DFT results

compound, system, method, remark, ΔE_tot w.r.t. AbA BaB stacking [meV per unit cell]
bilayer of H-WSTe (Te-W-S from the bottom) on H-WSTe (S-W-Te from the bottom) in AbA AcA stacking, "sites lettered from the bottom, anions in capitals", HSE06-D3(BJ) on r²SCAN+rVV10 geometries, "not checked against measurements; sensitive to the layer spacing, which this method didn't relax", 175.86